Q: What does optB88-vdW give for bismuth monoiodide (F-43m) (remark: doubtful: it includes the strain energy of another functional's geometry)?
A: The ΔE relative to C2/m is 889.4 meV atom⁻¹.

Task: estimate the SevenNet-0 (machine-learned potential) result for aluminum oxide (R-3).
Answer: ΔE relative to C2/m 52.18 meV atom⁻¹